DFT results

We ran GGA-PBEsol on ZnNi3Fe2 (P4/mmm) and found that its E_form is -0.11 eV/atom.
We ran PBE+D3(BJ) on Zr3HfP4I4 (P3m1) and found that its E_form is -0.95 eV/atom.
When a sheet of TiSnS4 (C2/m) (1 layer) is calculated with PBE+D3(BJ), the E_form is -0.80 eV/atom.
When WReS2TeSe (Pm) is calculated with PET-OMat-S (machine-learned potential) (remark: doubtful: it includes the strain energy of another functional's geometry), the E_form is -0.33 eV/atom.
We ran GGA-PBE on MgLiN (Pnma) (remark: doubtful: it includes the strain energy of another functional's geometry) and found that its E_form is -0.65 eV/atom.
When ordered PdSi0.75Ge0.25 (Pm) is calculated with MACE-MPA-0 (machine-learned potential), the E_form is -0.52 eV/atom.
When NbYO4 (P2/c) is calculated with GGA-PBE (remark: doubtful: it includes the strain energy of another functional's geometry), the E_form is -3.23 eV/atom.
We ran GGA-PBEsol on SnPb8SiGe2 (I4/mmm) (remark: doubtful: it includes the strain energy of another functional's geometry) and found that its E_form is 0.19 eV/atom.
When RbSn4P3O12 (F-43c) is calculated with LAK, the E_form is -2.19 eV/atom.
When HfSn2GeO8 (Imm2) is calculated with GGA-PBE, the E_form is -2.06 eV/atom.
We ran DFT-LDA on RuOCl2 (Immm) (remark: doubtful: it includes the strain energy of another functional's geometry) and found that its E_form is -1.02 eV/atom.
We ran GGA-PBE on Ge2N2O (Cmc21) and found that its E_form is -0.52 eV/atom.
We ran GGA-PBEsol on Sc5YN6 (Cmmm) and found that its E_form is -2.02 eV/atom.
We ran PBE+D3(BJ) on AlInZnO4 (Imma) (remark: doubtful: it includes the strain energy of another functional's geometry) and found that its E_form is -2.03 eV/atom.
We ran r2SCAN meta-GGA on V3TiO8 (P2/m) (remark: doubtful: it includes the strain energy of another functional's geometry) and found that its E_form is -2.78 eV/atom.
We ran GGA-PBEsol on Ni2Pd2RuPtSi3 (Amm2) and found that its E_form is -0.64 eV/atom.
When an atomically thin sheet of Sn2TiS3Se3 (R3) (1 layer) is calculated with r2SCAN+D3(BJ), the E_form is -0.67 eV/atom.
We ran SevenNet-0 (machine-learned potential) on MnKP (P4/nmm) (remark: not the ground state) and found that its E_form is -0.47 eV/atom.
When GeAsSe (Pnna) is calculated with PET-OMat-S+D3(BJ) (machine-learned potential), the E_form is -0.12 eV/atom.
When Zn5Sr (P6/mmm) is calculated with PET-OMAD-S (machine-learned potential), the E_form is -0.22 eV/atom.
We ran PBE+D3(BJ) on a sheet of claudetite (As2O3) (P21/c) (1 layer) and found that its E_form is -1.16 eV/atom.
We ran LAK on SnAlLi2Sr2 (P63mc) (remark: doubtful: it includes the strain energy of another functional's geometry) and found that its E_form is -0.28 eV/atom.
When MgZn2-type Re2Zr is calculated with r2SCAN meta-GGA, the E_form is -0.42 eV/atom.
When TiTaMo2 (Imm2) is calculated with GGA-PBEsol, the E_form is -0.16 eV/atom.